Calculated properties

Zr3Nb2Si4 [P4_12_12, #92] was studied in DFT (r2SCAN), where its magnetization M equals 0.0 μB per atom.
Within DFT (r2SCAN), BaSnF4 [P4/nmm] is found to have a mass per unit volume of 5.28 g/cm3, a ΔE vs. competing phases of -26 meV/atom and a cohesive energy of 4.81 eV atom⁻¹. When BaSnF4 (P4/nmm) is measured, the density is 5.15 g/cm³ (tetragonal, X-ray density).
Within DFT (PBE), RbOs2O6 [Fd-3m, #227] is found to have a formation energy from the elements of -1.2 eV atom⁻¹.
SrAlBO4 [I-4, #82] was studied in DFT (r2SCAN), where its mass per unit volume equals 3.56 g/cm3, its ΔE vs. competing phases equals 38 meV/atom and its cohesive energy equals 6.37 eV atom⁻¹.
CuMnSI [I212121] was studied in hybrid DFT (HSE06), where its theoretical band-gap energy equals 2.7 eV.
Within DFT (PBE), ErAgSn [P6_3mc, #186] is found to have a formation energy from the elements of -0.6 eV atom⁻¹.
Within r2SCAN+rVV10, Hg3RuS2F6 [P-3m1, #164] is found to have a mass per unit volume of 6.68 g/cm3, a ΔE vs. competing phases of 59 meV/atom and a cohesive energy of 3.07 eV atom⁻¹.
RbCr2F6 [C2, #5] was studied in DFT (r2SCAN), where its volume equals 15 A^3/atom.
Within G0W0@r2SCAN, SiC (silicon carbide) [Pbca, #61] (start: r²SCAN) is found to have a minimum direct G0W0 band gap (r2SCAN starting point) of 4.17 eV and an E_g,dir − E_g (G0W0 on r2SCAN) of 0.39 eV. Experimentally, SiC (cubic, F-43m) has a smallest direct gap of 6.0 eV (300 K).
Sc2MnCo2Ni [C2/m] was studied in DFT (r2SCAN), where its highest magnetic moment on any atom equals 3.12 μ_B, its saturation magnetisation μ_0M_s equals 0.66 T, its magnitude of the spin polarisation of the Fermi-level density of states equals 37 % and its energy advantage of parallel spin alignment over the best alternative arrangement equals 57 meV per magnetic atom.
TlAgCd2Se4 [Pmn2_1, #31] was studied in hybrid DFT (HSE06), where its theoretical band-gap energy equals 0.8 eV.
LiCaFeF6 [P42/m] (element: Li) was studied in DFT (r2SCAN), where its theoretical band gap after complete Li removal equals 1.23 eV.
Within r2SCAN+U, Li4Fe3O7 [C2/m] is found to have a mass per unit volume of 4.19 g/cm3, a ΔE vs. competing phases of 44 meV/atom and a D(E_F) of 0.31 per eV per atom.
Within DFT (r2SCAN), GdCdGa [P-62m] is found to have a bulk modulus B_0 of 72 GPa.
Within DFT (PBEsol), SrHf2TaN5 [Cm, #8] is found to have a mass per unit volume of 9.49 g/cm3.
CsSnI2Br perovskite [P4/mmm] was studied in r2SCAN+rVV10, where its formation energy from the elements equals -1.1 eV atom⁻¹.